DFT results

Q: What does PBEsol ΔSCF on r²SCAN+rVV10 geometries give for an O atom (bonded to C and Hf, and to Si of the surface; O-C 1.43 Å, O-Hf 2.09 Å, O-surface Si 1.85 Å) of intact adsorbed Hf(OMe)4 on dried amorphous SiO2, with strained, exposed Si and 1.4 free OH per nm² (coverage 0.69 per nm²) (remark: its lab check passed, but had no case like this; one small patch, and a learned potential made the glass; the surface is metastable, as it has a lower form; at best metastable, as a reacted form is lower)?
A: The O 1s BE (vs. E_vac of the adsorbate-free surface, one-point calibration to experiment) is 538.95 eV and the E_B(O 1s) − E_B(substrate O 1s) is 0.77 eV.

Task: estimate the HSE06 ΔSCF on r²SCAN+rVV10 geometries result for a surface O atom (bonded to 2 Al, and to Ti of the adsorbate; level with the adsorbate-free surface's top heavy atom) beside the adsorbed product of the step O-H* + Ti(OiPr)4 → O-Ti(OiPr)3* + iPrOH on α-Al2O3 (0001) (hydroxylated, bridging OH: 15.3 nm⁻²) (surface coverage 0.73 nm⁻²) (remark: its lab check passed, but had no case like this; the product may have lower forms).
Answer: O 1s BE (vs. E_vac of the adsorbate-free surface, one-point calibration to experiment) 533.52 eV and E_B(O 1s) − E_B(substrate O 1s) -0.64 eV